orthorhombic Zn₃CaBa in Cmcm was studied in r²SCAN, where its ⟨q_Bader⟩(Ba) equals 1.16 e, its ⟨q_Bader⟩(Ca) equals 1.31 e and its ⟨q_Bader⟩(Zn) equals -0.82 e.

Within r2SCAN+U, orthorhombic PdNiZnO₄ in Imma is found to have a ⟨q_Bader⟩(Zn) of 1.34 e, a ⟨q_Bader⟩(Ni) of 1.33 e, a ⟨q_Bader⟩(Pd) of 1.49 e and a ⟨q_Bader⟩(O) of -1.04 e.

Within r²SCAN, rhombohedral Al₃Co₈Fe₄Si in R3̄m is found to have a ⟨q_Bader⟩(Fe) of 0.29 e, a ⟨q_Bader⟩(Co) of -0.89 e, a ⟨q_Bader⟩(Al) of 1.95 e and a ⟨q_Bader⟩(Si) of 0.13 e.

Within r2SCAN+U+rVV10, trigonal Mn₂KRb₃Cl₈ in P3̄m1 is found to have a ⟨q_Bader⟩(Rb) of 0.89 e, a ⟨q_Bader⟩(K) of 0.83 e, a ⟨q_Bader⟩(Mn) of 1.40 e and a ⟨q_Bader⟩(Cl) of -0.79 e.

Within r²SCAN, monoclinic Pd₃La₃Ge₈ in C2/m is found to have a ⟨q_Bader⟩(La) of 1.54 e, a ⟨q_Bader⟩(Pd) of -0.69 e and a ⟨q_Bader⟩(Ge) of -0.32 e.

trigonal Ag₂ScYGe₂ in P3m1 was studied in r²SCAN, where its ⟨q_Bader⟩(Y) equals 1.70 e, its ⟨q_Bader⟩(Sc) equals 1.59 e, its ⟨q_Bader⟩(Ag) equals -0.70 e and its ⟨q_Bader⟩(Ge) equals -0.95 e.

Within r²SCAN, Zr2AgZn in P4mm is found to have a ⟨q_Bader⟩(Ag) of -0.76 e and a ⟨q_Bader⟩(Zn) of -0.37 e.

Within r²SCAN, hexagonal ReTaSi in P6̄2m is found to have a ⟨q_Bader⟩(Ta) of 1.30 e, a ⟨q_Bader⟩(Re) of -0.84 e and a ⟨q_Bader⟩(Si) of -0.46 e.

orthorhombic In₃IrLa in Pnma was studied in r²SCAN, where its ⟨q_Bader⟩(La) equals 1.44 e, its ⟨q_Bader⟩(Ir) equals -1.50 e and its ⟨q_Bader⟩(In) equals 0.02 e.

Within r²SCAN, tetragonal Al₈GaAu₄La in I4/mmm is found to have a ⟨q_Bader⟩(La) of 1.54 e, a ⟨q_Bader⟩(Au) of -3.46 e, a ⟨q_Bader⟩(Ga) of -1.59 e and a ⟨q_Bader⟩(Al) of 1.74 e.

monoclinic Ni₅Co in C2/m was studied in r²SCAN, where its ⟨q_Bader⟩(Co) equals 0.18 e and its ⟨q_Bader⟩(Ni) equals -0.04 e.

Within r2SCAN+rVV10, orthorhombic Cu₂Ba₂As₃ in Cmcm is found to have a ⟨q_Bader⟩(Ba) of 1.32 e, a ⟨q_Bader⟩(Cu) of 0.00 e and a ⟨q_Bader⟩(As) of -0.88 e.

Within r²SCAN, Y3ZnS2 in Immm is found to have a ⟨q_Bader⟩(Y) of 1.69 e, a ⟨q_Bader⟩(Zn) of -1.78 e and a ⟨q_Bader⟩(S) of -1.64 e.

Within r²SCAN, triclinic PbAt₄O₁₂ in P1̄ is found to have a ⟨q_Bader⟩(Pb) of 2.24 e, a ⟨q_Bader⟩(At) of 2.77 e and a ⟨q_Bader⟩(O) of -1.11 e.

Within r2SCAN+rVV10, rhombohedral C₃₃H₃₃Fe₃MoO₃P₃ in R3 is found to have a ⟨q_Bader⟩(Mo) of 1.16 e, a ⟨q_Bader⟩(Fe) of 0.84 e, a ⟨q_Bader⟩(H) of -0.03 e, a ⟨q_Bader⟩(C) of -0.12 e, a ⟨q_Bader⟩(P) of 1.64 e and a ⟨q_Bader⟩(O) of -1.24 e.

orthorhombic RhHf₃N in Cmcm was studied in r²SCAN, where its ⟨q_Bader⟩(Hf) equals 1.45 e, its ⟨q_Bader⟩(Rh) equals -2.35 e and its ⟨q_Bader⟩(N) equals -1.99 e.

KBaAsS4 in P21/m was studied in r2SCAN+rVV10, where its ⟨q_Bader⟩(K) equals 0.85 e, its ⟨q_Bader⟩(Ba) equals 1.51 e, its ⟨q_Bader⟩(As) equals 1.19 e and its ⟨q_Bader⟩(S) equals -0.89 e.

Within r2SCAN+rVV10, monoclinic C₁₆H₁₃ClN₂O₃ in Cc is found to have a ⟨q_Bader⟩(C) of 0.19 e, a ⟨q_Bader⟩(H) of 0.19 e, a ⟨q_Bader⟩(O) of -1.22 e, a ⟨q_Bader⟩(N) of -0.84 e and a ⟨q_Bader⟩(Cl) of -0.26 e.

YSc2MgO in P4/mmm was studied in r²SCAN, where its ⟨q_Bader⟩(Y) equals 0.91 e, its ⟨q_Bader⟩(Sc) equals 0.38 e, its ⟨q_Bader⟩(Mg) equals -0.05 e and its ⟨q_Bader⟩(O) equals -1.62 e.

MnCu6Ge2 in C2/m was studied in r²SCAN, where its ⟨q_Bader⟩(Mn) equals 0.68 e, its ⟨q_Bader⟩(Cu) equals -0.04 e and its ⟨q_Bader⟩(Ge) equals -0.22 e.

Within r2SCAN+rVV10, monoclinic PaRbTe₂Cl in P2₁/m is found to have a ⟨q_Bader⟩(Rb) of 0.83 e, a ⟨q_Bader⟩(Pa) of 2.03 e, a ⟨q_Bader⟩(Te) of -1.07 e and a ⟨q_Bader⟩(Cl) of -0.72 e.

orthorhombic Pt₄PdV₃ in Pmmm was studied in r²SCAN, where its ⟨q_Bader⟩(V) equals 1.21 e, its ⟨q_Bader⟩(Pd) equals -0.21 e and its ⟨q_Bader⟩(Pt) equals -0.86 e.

orthorhombic ThCuTlSe₃ in Cmcm was studied in r2SCAN+rVV10, where its ⟨q_Bader⟩(Tl) equals 0.62 e, its ⟨q_Bader⟩(Cu) equals 0.30 e, its ⟨q_Bader⟩(Th) equals 2.19 e and its ⟨q_Bader⟩(Se) equals -1.04 e.

rhombohedral Fe₂CrP₃O₁₂ in R3̄c was studied in r2SCAN+U, where its ⟨q_Bader⟩(Fe) equals 2.04 e, its ⟨q_Bader⟩(Cr) equals 2.00 e, its ⟨q_Bader⟩(P) equals 3.90 e and its ⟨q_Bader⟩(O) equals -1.48 e.